First-principles data

1. ZrIn2Ga (space group P4/mmm): DFT (r2SCAN) lattice parameter a 4.190 Å, c 4.713 Å